CdI2-type SiS2 (P-3m1, No. 164), [11-20] axis strained uniaxially by +1% by r2SCAN+rVV10 → energy difference ΔE with respect to the unstrained lattice 1.082 meV/atom, σ (uniaxial, tension positive) 1.990 GPa
CaLa2Zn (P4/mmm, No. 123), biaxially strained by -1.6% in the (100) plane by PET-OMat-S (machine-learned potential) → energy difference ΔE with respect to the unstrained lattice 2.249 meV/atom, ⟨σ∥⟩ (tension positive) -0.666 GPa
ordered BaS0.2Se0.8 (Immm, No. 71), [010] axis strained uniaxially by +1.6% by optPBE-vdW → energy difference ΔE with respect to the unstrained lattice 2.166 meV/atom, σ (uniaxial, tension positive) 1.207 GPa
Mg3CdO4 (Pmmm), +1.5% uniaxial strain along [100], other dimensions held by PET-MAD-S 1.6+D3(BJ) (machine-learned potential) → energy difference ΔE with respect to the unstrained lattice 2.025 meV/atom, σ (uniaxial, tension positive) 4.196 GPa
beta-cristobalite SiO2 (I-42d, No. 122), [110] axis strained uniaxially by -1% by PET-MAD-S 1.6+D3(BJ) (machine-learned potential) → energy difference ΔE with respect to the unstrained lattice 0.387 meV/atom, σ (uniaxial, tension positive) -0.699 GPa
ordered Sn0.4Si0.4Ge0.2 (R3m, No. 160), [0001] axis strained uniaxially by -1.6% by HSE06 → energy difference ΔE with respect to the unstrained lattice 2.813 meV/atom, σ (uniaxial, tension positive) -2.127 GPa
Pd3Zn (Pm-3m, No. 221), biaxially strained by -1.5% in the (001) plane by PET-OMAD-S (machine-learned potential) → energy difference ΔE with respect to the unstrained lattice 1.398 meV/atom, ⟨σ∥⟩ (tension positive) -1.071 GPa
ordered Cd0.25Zn0.75WO4 (P2, No. 3), biaxially strained by +2% in the (100) plane by PET-MAD-S 1.6 (machine-learned potential) → energy difference ΔE with respect to the unstrained lattice 4.915 meV/atom, ⟨σ∥⟩ (tension positive) 3.189 GPa
Cu4ZrS4 (I-42m), +1.6% biaxial strain in the (110) plane, other dimensions held by PBEsol → energy difference ΔE with respect to the unstrained lattice 5.498 meV/atom, ⟨σ∥⟩ (tension positive) 2.962 GPa
β-As2Te3, +1.6% equibiaxial strain in (0001), other strain components zero by rVV10 → energy difference ΔE with respect to the unstrained lattice 4.884 meV/atom, ⟨σ∥⟩ (tension positive) 1.599 GPa
scheelite-type HfGeO4, [100] axis strained uniaxially by -1.2% by r2SCAN → energy difference ΔE with respect to the unstrained lattice 1.561 meV/atom, σ (uniaxial, tension positive) -4.016 GPa
scheelite-type ScVO4 (I41/a), -0.75% biaxial strain in the (001) plane by vdW-DF2 → energy difference ΔE with respect to the unstrained lattice 1.123 meV/atom, ⟨σ∥⟩ (tension positive) -2.158 GPa
V4CrFe (P4/mmm), +2% biaxial strain in the (001) plane, other dimensions held by PET-OMAD-S (machine-learned potential) → energy difference ΔE with respect to the unstrained lattice 14.03 meV/atom, ⟨σ∥⟩ (tension positive) 9.005 GPa
La2O2Se (I4/mmm, No. 139), biaxially strained by +1% in the (001) plane by PBEsol → energy difference ΔE with respect to the unstrained lattice 2.075 meV/atom, ⟨σ∥⟩ (tension positive) 1.764 GPa
trigonal Se (P3121, No. 152), +3% uniaxial deformation along [0001], cell otherwise fixed by rVV10 → energy difference ΔE with respect to the unstrained lattice 6.295 meV/atom, σ (uniaxial, tension positive) 2.482 GPa
1T-SiTe2, biaxially strained by -1.2% in the (0001) plane by rVV10 → energy difference ΔE with respect to the unstrained lattice 2.748 meV/atom, ⟨σ∥⟩ (tension positive) -1.436 GPa